With CCSD(T)//ωB97X-D3(BJ), we obtain for the metathesis reaction Pt(CH3)2(CO)2 + BH3 → PtH(CH3)(CO)2 + BH2CH3 in the gas phase (remark: not checked against measurements) a ΔrH(298 K) of -48.6 kJ/mol.
Calculations on a Ru atom (in C10H9Ru; bonded to 8 C, and to 2 Al and 2 Ru of the surface) of reacted RuCp2 (split into C10H9Ru (on Al and Ru) and H (on Ru)) on clean RuAl(110) surface (θ = 1.00 nm⁻²) with RPBE ΔSCF on r2SCAN+rVV10 geometries (remark: not checked against measurements; other products may be lower; less sure for a transition metal in a compound) yield a core-level Ru 3d5/2 binding-energy shift (relative to Ru bonded to 10 C in gaseous RuCp2, after adding the adsorbate-free surface's work function) of -1.03 eV.
With ωB97M-V//ωB97X-D3(BJ), we obtain for the gas-phase dissociation IrCp(CO)(SMe2)⁺ → IrCp(CO) + Me2S⁺ (remark: not checked against measurements; a ground state's spin is unsure) a dissociation energy (T = 0 K) of 4.41 eV.
With DFT-r2SCAN, we obtain for P63mc 4H-SiC with 6.25% B occupancy of the Si sublattice (3.0×10²¹ cm⁻³) (ordered neutral h-site dopants, 4 C neighbors, undoped-host lattice (r2SCAN), site sym. 3m, w/o SOC) (remark: the same calculation in HSE06 missed its lab check; another form is close in energy, and other methods may prefer it) a rigid-band optical mass of the undoped host at the same hole density of 1.13 m_e and an unscreened plasmon energy of the undoped host at matched hole density in the rigid-band approximation (RBA) of 1.92 eV.